| compound | system | functional | remark | result |
|---|---|---|---|---|
| missing nitrogen atom with 2 added hydrogen atoms near the interface of Si3N4 with the polar faces of Al0.25Ga0.75N | in the Al0.25Ga0.75N layer, 1.4 Å from its metal-polar (0001) boundary with Si3N4 (interface 1) | r²SCAN | one site in one model; its depth differs with its charge; the same calculation in HSE06 missed its lab check | defect transition level (+1/-1) above E_V of Al0.25Ga0.75N 2.90 eV |
| missing N atom near the interface of an Al2O3 film on Al0.25Ga0.75N(0001) | depth 0.9 Å in Al0.25Ga0.75N, interface 2 = N-polar (000-1) Al0.25Ga0.75N meeting Al2O3, 1 Al + 3 Ga nearest neighbours | r²SCAN | one site in one model; a metastable level in HSE06; the defect moves or rebonds away from this site; includes a wider rearrangement of the stack; not converged with the cell's size; the same calculation in HSE06 missed its lab check | defect transition level (+3/+2) above E_V of Al0.25Ga0.75N 0.73 eV |
| an O vacancy with added F near the interface of SiO2 on the polar faces of Al0.25Ga0.75N | 1.0 Å into the amorphous SiO2 from interface 1, the metal face, (0001), of Al0.25Ga0.75N against SiO2 | r²SCAN | one site in one model; a metastable level in HSE06; the same calculation in HSE06 missed its lab check | defect transition level (0/-1) above E_V of Al0.25Ga0.75N 2.75 eV |